* TiNCl(ads) on TiN(100) with N/Ti termination: rev-vdW-DF2 net charge of the adsorbed species by Bader analysis -0.54 e, ΔWF on adsorption, 1.07 nm² per adsorbate 0.89 eV, wavenumber of the stiffest harmonic adsorbate mode 757 1/cm
* RuSi in Pm-3m, free-standing 0.41 nm thick (110) film, 2 atomic layers: PBEsol on rescaled r2SCAN geometries DOS at E_F 0.732 states/(eV atom)